When tetragonal YV2Ru3 (P4/mmm) is calculated with DFT (PBEsol), the DOS within ~0.2 eV of EF is 0.916 states/eV per atom. When tetragonal tantalum arsenide (I41md) (+1.8% shear deformation between [110] and [001]) is calculated with hybrid DFT (HSE06), the E_strained − E_unstrained is 1.360 meV per atom and the τ is 1.510 GPa. We ran MACE-MPA-0+D3(BJ) (machine-learned potential) on tetragonal La2Sn2O5Se2 (I4/mmm) and found that its mean atomic volume is 18.7 Å³ per atom. We ran DFT (r2SCAN) on orthorhombic TaMnNi5Rh (Pmmm) (-1.6% [010] uniaxial strain) and found that its net magnetic moment μ is 0.67 μ_B/atom. We ran SOGGA on tetragonal TaRuCoGa (P4/nmm) and found that its DOS within ~0.4 eV of EF is 0.492 states/eV per atom. When orthorhombic V6CrRu (Cmmm) (external pressure of 20 GPa) is calculated with MS2, the DOS within ~0.2 eV of EF is 0.929 states/eV per atom. As measured, Cu2O (Pn-3m) has an electron mass of 1 m_e. We ran DFT (r2SCAN) on Cu2O (Pn-3m) and found that its CBM effective mass is 0.94 m₀. We ran DFT (r2SCAN) on triclinic ordered ZnSnAs0.5PSb0.5 (P1) and found that its CBM effective mass is 0.05 m₀. When tetragonal Np2Se5 (P42/nmc) is calculated with DFT (r2SCAN), the DOS within ~0.4 eV of EF is 0.628 states/eV per atom and the spin polarization near the Fermi level is 79.10 %. We ran SCAN+rVV10 on monoclinic TaPtSe3Te (Cm) and found that its DOS within ~0.2 eV of EF is 0.537 states/eV per atom. We ran DFT (r2SCAN) on trigonal SiSb4Te7 (P-3m1) (ε_biax = +2.4% in the (0001) plane, all other strains zero) and found that its calculated bandgap energy is 0.37 eV. When cubic TiCo4Pt (F-43m) is calculated with EAM (force field), the lowest Γ-point phonon frequency excluding acoustic modes (imaginary reported as negative) is 39.09 1/cm. We ran SevenNet-0 (machine-learned potential) on monoclinic Co3PtGe4 (C2/m) (fixed Co3NiGe4 cell) and found that its G_Hill is 40.79 GPa, its Young's modulus (Voigt–Reuss–Hill average) is 114.1 GPa, its νH is 0.398, its polycrystalline longitudinal sound velocity is 4.855 km s⁻¹, its transverse sound velocity vt of the polycrystalline aggregate is 1.997 km s⁻¹ and its θD from elastic constants is 283.0 K. We ran WC on monoclinic SnTa2Se4 (C2/m) and found that its DOS within ~0.2 eV of EF is 0.421 states/eV per atom. We ran r2SCAN+rVV10 on monoclinic ordered Sn2HgS1.5Te1.5 (Pm) (external pressure of 2 GPa) and found that its calculated bandgap energy is 0.56 eV. When Ag2HfSeO6 (R3) is calculated with DFT (LDA), the calculated smallest valence-to-conduction band gap at the same k-point is 0.433 eV.